Simulation summary

V4InAlC2 (P-6m2) by optB88-vdW → enthalpy of formation -0.46 eV atom⁻¹
AgCu (P4/mmm), -2% uniaxial strain along [100] by LAK (remark: doubtful) → mean Fermi velocity ⟨vF⟩ 12.43 10⁵ m/s
Ba2IrRhSb2F2 (P-4m2) by PET-MAD-S 1.6 (machine-learned potential) → c44 35.69 GPa, Hill-averaged Poisson ratio 0.316, longitudinal sound speed in the polycrystalline material 3.362 km/s, transverse sound velocity vt of the polycrystalline aggregate 1.743 km/s, θD^el 204.9 K
Ni12AlAgCu2 (P-1), biaxial ε∥ = +1.5%, (010) plane by PBEsol+DMFT → largest screened d-shell local moment in the paramagnetic phase 0.324 μ_B, largest instantaneous d-shell magnetic moment 1.022 μ_B, mass enhancement factor 2.177
cubic trivanadium silicide, +0.75% [110]/[001] shear strain by rSCAN → average DOS within approximately ±0.2 eV of the Fermi level 1.460 states/eV per atom
Ti3Cr2C2N3 (I4mm), under an applied pressure of 12 GPa by LDA → calculated electronic band gap 0.00 eV
ZrNAt (Pmmn) by rev-vdW-DF2 → softest optical mode frequency at q = 0 (negative if unstable) 29.02 cm⁻¹
Cd4Cu2S5O (C2/m) by r²SCAN (remark: doubtful: it includes the strain energy of another functional's geometry) → enthalpy of formation -0.44 eV atom⁻¹
BaPbAs (P2_1/m), with the lattice vectors of BaSbAs by LDA (remark: doubtful) → average DOS within approximately ±0.2 eV of the Fermi level 0.657 states/eV per atom
Hf2MoTiO8 (C222) by LDA → magnetization M 0.14 Bohr magnetons per atom
cesium hydride (Pm-3m), biaxial ε∥ = +2%, (111) plane by r²SCAN → mh* (harmonic average over directions) 0.522 m_0, strain energy Es 1.370 meV per atom, average in-plane stress (tensile positive) 0.431 GPa
SrAuP (I-4m2) by HISS → softest optical mode frequency at q = 0 (negative if unstable) 57.42 cm⁻¹
nickel titanate (R3) by vdW-DF2 → calculated electronic band gap 0.57 eV
BaPbSn2O6 (Pmm2), biaxial ε∥ = -3%, (010) plane by r²SCAN → calculated electronic band gap 2.31 eV
Ba2Cu2Cd2Te5 (P1), P1 site ordering, fraction of unlike pairs = 59% by HISS (remark: doubtful: it includes the strain energy of another functional's geometry) → energy per atom referenced to the C2/m atomic arrangement 25.08 meV per atom
RhIn3 (Cmcm), at 4 GPa by LDA (remark: doubtful: it includes the strain energy of another functional's geometry) → enthalpy relative to the P42/mnm phase -22.76 meV per atom
Fe5Co6Ga (Cmmm), +2.25% shear strain between [001] and [010] by HSE → average DOS within approximately ±0.4 eV of the Fermi level 0.134 states/eV per atom, electron spin polarization in an energy window around EF 79.68 %, maximum site-projected spin moment 3.249 μ_B
CaAuGa6 (P4/mmm), under an applied pressure of 10 GPa by r²SCAN → volume 17.4 Å³ per atom
indium bismuthide (P4/nmm), biaxial ε∥ = +2.4%, (110) plane by HSE (remark: doubtful: the k-mesh, or the interpolation on it, may be too coarse) → average DOS within approximately ±0.2 eV of the Fermi level 0.127 states/eV per atom
Nb4Cu (Fmmm) by r²SCAN → volume 16.8 Å³ per atom
Fe3Ni5 (P4/mmm), under an applied pressure of 9 GPa by EAM (force field) → volume 10.1 Å³ per atom
Ag2In2S3Te (C2) by AM05 → volume 26.4 Å³ per atom
Nb2Co3Ir (R-3m) by PBEsol+SOC → average DOS within approximately ±0.2 eV of the Fermi level 1.554 states/eV per atom
orthorhombic AgCNS (Pnnm), +3% biaxial strain in the (001) plane by GGA-PBEsol → mh* (harmonic average over directions) 0.812 m_0, strain energy Es 1.983 meV per atom, average in-plane stress (tensile positive) 0.588 GPa
FeCo2PtN (P4/mmm) by LDA → average DOS within approximately ±0.2 eV of the Fermi level 0.950 states/eV per atom, electron spin polarization in an energy window around EF -51.44 %, maximum site-projected spin moment 2.454 μ_B
LaFe3O4 (Pm-3n) by TM → volume 11.8 Å³ per atom
CsPbI3 (Cmcm), +1.6% biaxial strain in the (001) plane, other dimensions held by B3LYP → energy at which optical absorption first reaches 10 per micrometre 3.724 eV, reflectance at 589 nm 13.83 %, refractive index n (λ = 589 nm) 2.184, imaginary refractive index (589 nm) 0.000, refractive index n (λ = 193 nm) 1.050, imaginary refractive index (193 nm) 0.922 [experiment: unstrained CsPbI3 (phase not stated): refractive index 2.46 (at 435 nm)]
MnCr2PbSe6 (R3) by r²SCAN → volume 22.5 Å³ per atom
KNaBeGeCl6 (R3), biaxial ε∥ = -1%, (0001) plane by HSE → lattice strain perpendicular to the (0001) planes 1.456 %
Ni2AuSn (Ama2), at 4 GPa by MS0 → average DOS within approximately ±0.2 eV of the Fermi level 0.622 states/eV per atom
Mn3Fe2Ni (I4/mmm) by r²SCAN → magnetization M 1.84 Bohr magnetons per atom
CsHgCoH6 (P312), under an applied pressure of 3 GPa by MACE-MPA-0 (machine-learned potential) → volume 12.7 Å³ per atom